DFT results

substitutionally doped 2H-MoSe2 (P63/mmc, V on Mo, site fraction 12.5%, N_V = 2.0×10²¹ cm⁻³), periodically doped bulk layered solid, neutral dopants, cell held at the pristine r2SCAN+rVV10 size and shape, no spin-orbit interaction by r2SCAN on r2SCAN+rVV10 geometries (remark: the same calculation in HSE06 missed its lab check; the sampled k-points may miss some valleys) => m*_opt (undoped host + jellium, same hole concentration) 1.07 mₑ, unscreened plasmon energy of the undoped host at matched hole density in a homogeneous neutralizing background 1.61 eV
AlBrCl adsorbed on the Al-terminated Al3Ti(110) surface by rev-vdW-DF2 => net atoms-in-molecules (AIM) charge of the adsorbate -0.73 e, work function shift on adsorption at 1 adsorbate per 1.4 nm² 0.24 eV, wavenumber of the stiffest harmonic adsorbate mode 393 1/cm
intermediate in the gas-phase ligand-exchange reaction TaF5 + AlH(CH3)2 → TaHF4 + Al(CH3)2F, S = 0, new bonds formed and old bonds not yet broken by ωB97X-D3(BJ) => scissile Ta–F bond distance 2.07 Å, MBO of the Ta–F bond that breaks in the reaction 0.49, scissile Al–H bond distance 1.76 Å, MBO of the Al–H bond that breaks in the reaction 0.36, separation of the tantalum and hydrogen atoms between which the reaction forms a bond 1.92 Å, Mayer bond index of the Ta-H bond that the reaction creates 0.58
diamond cubic Si [Fd-3m], B on Si's site next to interstitial Fe, charge 0, spin 3/2, about C3v symmetry, nucleus: Fe with 1 B at 2.26 Å and 9 Si at 2.40 to 2.81 Å, part of the defect and with the most spin by HSE06 hybrid DFT => net spin within the atom's Voronoi cell 2.723 electrons, atomic s spin population ρs (PAW sphere) 0.015 electrons, PAW-sphere p spin population of the atom 0.017 electrons, Nd↑ − Nd↓ in the atom's PAW sphere 2.663 electrons
alpha-Si3N4, Au_Si, Wyckoff position 6c, coordinated by 4 N at an average distance of 1.74 Å by r2SCAN with HSE06 band edges => lowest stable charge state -3 e
a-In–Ga–Zn–O with cation ratio In:Ga:Zn = 5:1:3, In atom (neighbours O at 2.08, 2.09, 2.15 and 2.32 Å; nearest metal Zn at 3.01 Å; 2.03 Å from the defect) with the most spin in its sphere at an O vacancy (charge +1; the missing O was bonded to 4 In; nearest metals In at 2.0 Å, In at 2.4 Å, In at 2.6 Å, In at 2.6 Å and Zn at 3.3 Å) by r2SCAN meta-GGA (remark: a learned potential made the glass; it may ionize in a larger cell) => s contribution to the local spin moment in the PAW sphere 0.115 electrons, atomic p spin population (PAW sphere) 0.072 electrons, atomic d spin population ρd within the PAW radius 0.006 electrons
aqueous species H2CO3, singlet, protonated at O ×2; ligand, in any protonation state: carbonate by ωB97M-V/SMD//B3LYP-D4 with no outer waters => most negative donor-atom IAO charge -0.65 e, partial charge on the most positive H atom from intrinsic atomic orbital analysis 0.447 e
the aqueous half-reaction [Ru(C3H4N2)(H2O)5]³⁺ + e⁻ ⇌ [Ru(C3H4N2)(H2O)5]²⁺, ligand, in any protonation state: imidazole by ωB97M-V/SMD//B3LYP-D4 with no outer waters and a literature proton hydration energy (remark: this method missed its lab check; the method's mean absolute error on like measurements is 0.49 V) => E° vs SHE 0.97 V
polar orthorhombic (Pca21) ZrO2 with Al on 6.25% of the cation sites, Ga on 6.25% of the cation sites and compensating vacancies on 3.12% of the O sites, stress-free, one quasi-random Zr28Al2Ga2O62 cell by r2SCAN+rVV10 (remark: not checked against measurements; the polar phase is strongly distorted) => a-axis length 5.261 Å, b lattice parameter 5.035 Å, c-axis length 5.068 Å
gaseous N, name: nitrogen atom by ωB97M-V//ωB97X-D3(BJ) (remark: not checked against measurements) => adiabatic ionisation energy 14.53 eV
isolated neutral P–Mn atom pair, lowest electronic state obtained, classical binary collision, repulsive part of the potential only, energy in the centre-of-mass frame by scalar-relativistic CCSD(T) (remark: not checked against measurements; a point of its curve is missing) => momentum-transfer cross section at 100 eV 3.00 Å², momentum-transfer cross section at 300 eV 1.80 Å², momentum-transfer cross section at 1000 eV 0.871 Å², momentum-transfer cross section at 3000 eV 0.395 Å²
low-density a-InGaZnO4 (ρ = 4.75 g/cm³), Zn atom (bonded to 4 O; 3.79 Å from the defect) at an O vacancy holding one H (charge -1; as H on metal; the missing O was bonded to 1 In, 1 Ga and 1 Zn; nearest metals Zn at 1.6 Å, Ga at 2.0 Å, In at 2.5 Å, Ga at 3.2 Å and Zn at 3.7 Å) by LAK on r2SCAN geometries (remark: such values missed their lab check; a learned potential made the glass; metals trap two of the electrons, and in HSE06 such forms are almost never as stable as charge +1) => ⁶⁷Zn quadrupole coupling constant (C_Q) -10.6 MHz
monoclinic HfO2 [P21/c], As on O's site, on the O site with 4 Hf neighbours at a mean 2.20 Å, net spin 0 μB at charge +5 and 1 μB at charge +4, in a metastable form at charge +5 by HSE06 hybrid DFT (remark: it has rearranged away from the named sites; one charge is never the lowest (negative U); an unsure charge correction; the host also self-traps holes; such barriers missed their lab check, and real ones can be far lower) => classical hole-capture energy barrier from the crossing of the configuration-coordinate curves, initial charge +4 0.00 eV, Marcus hole-capture barrier, q = +4 0.05 eV
TiSi2 [Cmcm], Ti on Si's site, site of multiplicity 4 and symmetry m2m, lowest such form found by RPBE + dilute-defect thermodynamics (remark: not checked against measurements) => effective defect formation energy E_f,eff from the local Arrhenius slope of concentration at 300 °C, stoichiometric compound 2.12 eV, apparent activation energy of defect formation at 300 °C for a 0.2 at.% Si excess 3.33 eV, apparent activation energy of defect formation at 300 °C for a 0.2 at.% Ti excess -0.17 eV
SiH4 adsorbed on the Ir(111) surface precovered with 7.8 × 10^14 Si atoms/cm², A = 1.03 nm² by rev-vdW-DF2 => Si-H bond length of the adsorbed species 1.49 Å
alpha-quartz SiO2 [P3221], interstitial Ag, charge 0, spin 1/2, about C2 symmetry, nucleus: O with 2 Si at 1.62 to 1.63 Å, 2.96 Å from the atom with the most spin, mean of 2 alike by r2SCAN on HSE06 geometries (remark: this charge is never the stable one) => electric quadrupole interaction constant eQV_zz/h of O-17 -5.10 MHz, net spin within the atom's Voronoi cell 0.013 electrons